Computed values

formula  space group  system  theory  remark  result
InScSb2S6  R3m  -3% (0001) biaxial strain  r2SCAN+rVV10  without LO-TO splitting  highest zone-center phonon frequency 366 cm-1
In2BP3  I-4m2  -  SOGGA  -  formation energy 0.09 eV/atom
NiTaSi  F-43m  -1% (001) biaxial strain  LDA  -  density of states within about 0.2 eV of the Fermi level 0.720 states/eV per atom; mean Fermi velocity 3.910 10⁵ m/s; energy relative to the unstrained cell 2.950 meV/atom; mean in-plane stress, positive in tension -3.310 GPa
In5As4Sb  R3m  +0.75% axial strain in the [11-20] direction  PET-MAD-S 1.6 (machine-learned potential)  -  energy relative to the unstrained cell 0.299 meV/atom; uniaxial stress, positive in tension 0.457 GPa
SnHg  Pm-3m  -  PBEsol  without LO-TO splitting  highest zone-center phonon frequency 74 cm-1
NiPS  P3m1  -  LDA  -  formation energy -0.34 eV/atom
NaLi2AcP2  P-3m1  -4.5% biaxial strain in the (0001) plane, other dimensions held  PBEsol  -  lowest optical phonon at the zone centre (negative if imaginary) 113.7 cm⁻¹
AuLiC2  P-6m2  -  HSE06  -  formation energy 0.20 eV/atom